Calculated properties

[r²SCAN] monoclinic Cd6TeS3Se2 in Cm, (001)-plane biaxial strain: +0.5%: me* = 0.12 m₀
[PBEsol+D3(BJ)] hexagonal In4Se3S in P-6m2 (remark: doubtful: it includes the strain energy of another functional's geometry): total energy with respect to the P3m1-ordered phase = 0.134 meV atom⁻¹
[optB88-vdW] MoSeTe in Pm: average DOS within approximately ±0.4 eV of the Fermi level = 0.355 states/eV per atom
[r²SCAN] TaNb5C2N4 in C2/m: atomic volume = 11 Å³ per atom